1. slab model of the orthorhombic Pbcn Hf0.5Zr0.5O2 (001) surface (free-standing, 5 cation layers), pristine surface, alternating planes of hafnium and zirconium, indexed using lattice parameters 5.0, 5.7 and 5.2 Å: HSE06 on r²SCAN+rVV10 geometries (remark: not checked against measurements) surface energy per unit area (mean of both faces) 1.59 J m-2, total energy relative to the bulk m-phase (P21/c) 644.5 meV per cation, E_rel of the parent crystal (reference: bulk monoclinic P21/c) 84.5 meV per cation, magnitude of the vacuum-level offset between the two faces 0.00 eV
2. a free-standing (001) film of 6 cation layers cut from non-polar orthorhombic (Pbcn) ZrO2, indexed on a 5.0 × 5.6 × 5.2 Å cell, with 2 H2O taken up on each face per 28 Å² cell: one-shot HSE06 on r²SCAN+rVV10 orbitals and geometries (remark: the same calculation in r2SCAN+rVV10 missed its lab check; the Pbcn crystal isn't quite a minimum; it may have no barrier to the lower form; only metastable) surface energy per unit area (mean of both faces, relative to the crystal and free H2O at 0 K) -0.13 J m-2
3. m-HfO2 (011) slab in vacuum (P21/c, 8 cation layers), 37 Å² surface cell, 1 × (one O swapped for 2 Cl) on each of the top and bottom faces: r²SCAN+rVV10 (remark: not checked against measurements) surface energy per unit area (mean of both faces, relative to the crystal and free HCl and H2O at 0 K) 0.71 J m-2, energy measured from bulk monoclinic (P21/c) and reservoirs of free HCl and H2O at 0 K 206.6 meV per cation, total-energy change per oxygen atom of the bare film replaced by 2 Cl, with uptake of HCl and release of H2O (exothermic if negative) -2.962 eV, magnitude of the vacuum-level offset between the two faces 0.00 eV, shift in bulk-based ionization potential from the bare-slab value (averaged over both surfaces) 2.41 eV